Simulation summary

Cd4Se3Te [Cm]; DFT-PBEsol; average volume per atom 30.2 Å3/atom
Hf<sub>3</sub>Co<sub>2</sub>RuB<sub>3</sub> [Amm2, no. 38]; DFT-PBEsol; average volume per atom 11.9 Å3/atom